{"formula": "aq. HO2⁻ oxidation of SiF3-Ge(GeH3)3 (Si-Ge bond, cluster model for SiGe)", "case": "+3 explicit H₂O, c(etchant) = 1 mol/L, stepwise oxidation, alternative to the most favorable path found", "xc": "PBE0-D3(BJ)/SMD//B3LYP-D4", "remark": "this method missed its lab check; rough, as a constrained structure stands in for a saddle; ωB97M-V's barriers for Ge and SiGe are far above those from measured etch rates", "Gibbs energy barrier at 25 °C (largest rise from the reactants or any minimum reached first) [kJ/mol]": 54.5}
{"formula": "Si-H bond cleavage in SiH(GeH3)2-H, a SiGe cluster model, by aqueous acid hydrolysis with H3O⁺", "case": "microsolvated by 3 additional H2O, c(etchant) = 1 mol/L, direct path without an adduct", "xc": "PBE0-D3(BJ)/SMD//B3LYP-D4", "remark": "this method missed its lab check; probably too high, as the hydronium must stay beside the bond", "Gibbs energy barrier at 25 °C (largest rise from the reactants or any minimum reached first) [kJ/mol]": 129.0, "log10 of the Eyring rate per bond in s⁻¹ (25 °C, 1 mol/L of etchant)": -9.8}
{"formula": "hydrolysis of the Si–C bond of Si(OH)3-CH3 (a low-k organosilicate cluster model) in aqueous solution", "case": "2 further explicit waters, in pure water, an alternative to the lowest path found, dissociative path", "xc": "ωB97M-V/SMD//B3LYP-D4", "remark": "this method missed its lab check; rough, as a constrained structure stands in for a saddle", "Gibbs energy barrier at 25 °C (largest rise from the reactants or any minimum reached first) [kJ/mol]": 218.3}
{"formula": "H3PO4-induced Si–O scission of SiF3-OSi(NH2)3 (SiON cluster model) in water", "case": "explicit solvation by 3 further H2O, 1 mol dm⁻³ etchant, by an associative mechanism", "xc": "PBE0-D3(BJ)/SMD//B3LYP-D4", "remark": "this method missed its lab check", "Gibbs energy barrier at 25 °C (largest rise from the reactants or any minimum reached first) [kJ/mol]": 28.2, "log10 of the Eyring rate per bond in s⁻¹ (25 °C, 1 mol/L of etchant)": 7.9}